Simulation summary

CdZn5SSe5 (space group Cm, monoclinic); DD-r²SCANH; calculated width of the largest electronic gap close to EF: 2.812 eV; calculated gap between the highest occupied and lowest unoccupied levels: 2.812 eV
Mg3ZrAu2 (space group Pmc21, orthorhombic), neutral antisite Zr on the Mg sublattice (next to 5 Au, 4 Mg and 4 Zr), supercell size: 24 atoms; hybrid DFT (HSE06); density of states N(E) averaged over approximately EF ± 0.4 eV: 0.458 states/eV per atom